When a surface Ru atom (bonded to O and 9 Ru, and to Cl of the adsorbate; 1.1 Å below the adsorbate-free surface's top heavy atom; one of 4 alike) beside reacted GeCl4 (split into Cl2Ge (on O and Ru) and 2 × Cl (on Ru)) on Ru(0001), with a quarter layer of O in hcp hollows (2×2) (coverage 0.99 per nm²) is calculated with RPBE ΔSCF on r²SCAN+rVV10 geometries (remark: its lab check passed, but had no case like this; other products may be lower), the E_B(Ru 3d5/2) (E_F = 0, calibrated to one experimental line) is 280.10 eV and the Ru 3d5/2 binding energy shift relative to the substrate peak is 0.11 eV.

When a surface Ru atom (bonded to 6 Al and 4 Ru, and to C of the adsorbate; level with the adsorbate-free surface's top heavy atom) beside intact adsorbed COS on clean (110) surface of RuAl (surface coverage 1.00 nm⁻²) is calculated with RPBE ΔSCF on r²SCAN+rVV10 geometries (remark: its lab check passed, but had no case like this; its calibration, in a metal, may not carry over; at best metastable, as a reacted form is lower), the E_B(Ru 3d5/2) (E_F = 0, calibrated to one experimental line) is 278.93 eV.